HSE06 predicts that tetragonal SrCeVO4 (space group No. 107) has a calculated E_gap of 1.86 eV.
r2SCAN gives cubic Cu2O (space group No. 227) (remark: elastically unstable) a crystallographic density Dx of 3.24 g/cm³. Experimentally, Cu2O (Pn-3m) has a density of 6 g/cm³ (293 to 298 K).
r2SCAN+rVV10 gives orthorhombic La3AgN (space group No. 63) a calculated E_gap of 0.00 eV.
r2SCAN predicts that orthorhombic Zn2InTaN4 (space group No. 31) has an average volume per atom of 13.2 A^3/atom.
r2SCAN+U+rVV10 shifted to the HSE06 gap gives AgVCl5 (space group C2/c) a static index of refraction (electronic only) of 1.96, an ε_inf of 3.85, an index of refraction at 589 nm of 2.10, a birefringence in the long-wavelength limit of 0.027, a birefringence at a wavelength of 589 nm of 0.155 and a direct-transition absorption onset at α = 1 × 10⁴ cm⁻¹ of 1.68 eV.
r2SCAN gives tetragonal LaRh2GeBi (space group No. 129) a density of states at the Fermi energy of 0.53 per eV per atom.
r2SCAN+U shifted to the HSE06 gap predicts that triclinic Ni3(P2O7)2 (space group No. 1) has an index of refraction at 40° to the b-axis for a wavelength of 589 nm of 1.00, a RI at 589 nm (53° from the c axis) of 1.65 and a RI at 589 nm (39° from the c axis) of 2.13.
r2SCAN predicts that cubic Bi3ReO8 (space group No. 199) has a Bi 6s orbital occupancy per atom of 1.7, a DOS-weighted average of E − E_VBM over occupied Bi 6s states of -7.87 eV, a Bi 6p orbital occupancy per atom of 1.3, a DOS-weighted average of E − E_VBM over occupied Bi 6p states of -3.03 eV, a Re 5d orbital occupancy per atom of 3.9 and a DOS-weighted average of E − E_VBM over occupied Re 5d states of -5.61 eV.